fluorinated α-Al$_{2}$O$_{3}$ (0001) surface with an F coverage of 15.3 nm⁻², reaction Al(dmae)2* + F* → Al vacancy + AlF(dmae)2(g) (dmae = 2-dimethylaminoethoxide) at a top Al atom (originally bonded to 3 O and 3 F), 1.37 nm² cell
functional: r2SCAN+rVV10
remark: not checked against measurements; a state may be metastable
ΔE$_{des}$ of the etch product: 3.15 eV